DFT results

With r2SCAN+rVV10, we obtain for Sn(NMe2)4 adsorbed on a free monolayer of h-BN (coverage 0.74 per nm², intact) a shortest nonbonded distance from H of the adsorbed species to B of the substrate surface of 2.65 Å, a largest Δd(C-H) on adsorption of 0.012 Å and a largest Δd(Sn-N) on adsorption of 0.010 Å.